At the DFT-r2SCAN level, ScRhCuGa [F-43m] shows an electrons per atom (filled shells, Ga 4s) of 1.2, a band centre from the Fermi level (filled shells, Ga 4s) of -7.20 eV, an electrons per atom (filled shells, Ga 4p) of 2.6 and a band centre from the Fermi level (filled shells, Ga 4p) of -3.26 eV.

According to DFT-r2SCAN, Al2Bi5O12 [C2/m, #12] has an electrons per atom (filled shells, O 2p) of 5.0 and a band centre from the Fermi level (filled shells, O 2p) of -2.93 eV.

According to DFT-r2SCAN, CuZrSi2 [P4/nmm, #129] has an electrons per atom (filled shells, Zr 4d) of 3.3, a band centre from the Fermi level (filled shells, Zr 4d) of -2.24 eV, an electrons per atom (filled shells, Cu 3d) of 9.7, a band centre from the Fermi level (filled shells, Cu 3d) of -3.62 eV, an electrons per atom (filled shells, Si 3p) of 2.9 and a band centre from the Fermi level (filled shells, Si 3p) of -3.12 eV.

At the DFT-r2SCAN level, SnPt6Rh2 [P4_2/mnm, #136] shows an electrons per atom (filled shells, Rh 4d) of 8.3, a band centre from the Fermi level (filled shells, Rh 4d) of -2.46 eV, an electrons per atom (filled shells, Pt 5d) of 8.9, a band centre from the Fermi level (filled shells, Pt 5d) of -3.48 eV, an electrons per atom (filled shells, Sn 5s) of 1.3 and a band centre from the Fermi level (filled shells, Sn 5s) of -9.06 eV.

At the DFT-r2SCAN level, Sn3CoAg2Se8 [R-3m, #166] shows an electrons per atom (filled shells, Ag 4d) of 9.8, a band centre from the Fermi level (filled shells, Ag 4d) of -4.01 eV, an electrons per atom (filled shells, Co 3d) of 7.7, a band centre from the Fermi level (filled shells, Co 3d) of -1.81 eV, an electrons per atom (filled shells, Sn 5s) of 1.3 and a band centre from the Fermi level (filled shells, Sn 5s) of -8.14 eV.

At the r2SCAN+rVV10 level, Ge2SbS3 [P2_1/m, #11] shows an electrons per atom (filled shells, S 3p) of 4.4 and a band centre from the Fermi level (filled shells, S 3p) of -3.60 eV.

At the r2SCAN+U level, Ta3CeO9 [C2/m, #12] shows an electrons per atom (filled shells, Ce 5d) of 1.0, a band centre from the valence band top (filled shells, Ce 5d) of -5.15 eV, an electrons per atom (filled shells, Ce 4f) of 1.2, a band centre from the valence band top (filled shells, Ce 4f) of -0.28 eV, an electrons per atom (filled shells, Ta 5d) of 2.3 and a band centre from the valence band top (filled shells, Ta 5d) of -6.01 eV.

At the DFT-r2SCAN level, Zr4SiAs [P4/mcc, #124] shows an electrons per atom (filled shells, As 4p) of 3.6 and a band centre from the Fermi level (filled shells, As 4p) of -4.33 eV.

At the DFT-r2SCAN level, Ga3ZnSr4 [Pmm2, #25] shows an electrons per atom (filled shells, Zn 3d) of 10, a band centre from the Fermi level (filled shells, Zn 3d) of -7.27 eV, an electrons per atom (filled shells, Ga 4s) of 1.5, a band centre from the Fermi level (filled shells, Ga 4s) of -5.90 eV, an electrons per atom (filled shells, Ga 4p) of 3.1 and a band centre from the Fermi level (filled shells, Ga 4p) of -1.43 eV.

At the DFT-r2SCAN level, AuPd3O6 [Cmmm, #65] shows an electrons per atom (filled shells, Pd 4d) of 8.1, a band centre from the Fermi level (filled shells, Pd 4d) of -3.74 eV, an electrons per atom (filled shells, Au 5d) of 9.1, a band centre from the Fermi level (filled shells, Au 5d) of -3.76 eV, an electrons per atom (filled shells, O 2p) of 4.8 and a band centre from the Fermi level (filled shells, O 2p) of -4.67 eV.

According to r2SCAN+U, Na2ZnU2(C2O4)6·4H2O [P-1, #2] has an electrons per atom (filled shells, H 1s) of 0.4, a band centre from the valence band top (filled shells, H 1s) of -7.99 eV, an electrons per atom (filled shells, C 2p) of 1.9, a band centre from the valence band top (filled shells, C 2p) of -7.28 eV, an electrons per atom (filled shells, O 2p) of 4.7 and a band centre from the valence band top (filled shells, O 2p) of -4.32 eV.

According to DFT-r2SCAN, Ga2Ru3Ge [Cmmm, #65] has an electrons per atom (filled shells, Ge 4s) of 1.2, a band centre from the Fermi level (filled shells, Ge 4s) of -9.81 eV, an electrons per atom (filled shells, Ge 4p) of 2.5 and a band centre from the Fermi level (filled shells, Ge 4p) of -4.51 eV.